Computed values

Compound  Space group  Functional  Largest paramagnetic-state d-shell local moment at long times [μB]  Instantaneous d-shell moment (maximum over sites) [μB]  QP mass enhancement
Sc4FeCo  P4/mmm, No. 123  PBEsol+DMFT  0.400  1.641  1.326